Calculated properties

* monoclinic Sn₂Ba₃S₇ (101̄) in P2₁/c, #14: r2SCAN+rVV10 surface energy σ 0.6 J m-2
* Re3Co in P63/mmc, (30-31) surface: r²SCAN work function φ 5.0 eV